When Ga on Zr's site next to N on O's site in monoclinic ZrO2 (P21/c) (charge -1, spin 1/2, on the O site with 3 Zr at a mean 2.09 Å, about C1 symmetry, nucleus: Zr with 6 O at 2.04 to 2.27 Å and 1 N at 2.20 Å, 2.2 Å from the atom with the most spin) is calculated with PBEsol on HSE06 geometries (remark: this charge is never the stable one; the isotropic part is numerically unsure by about 3 MHz; the isotropic part lacks core polarization), the ⁹¹Zr Fermi contact term A_iso is 13.3 MHz.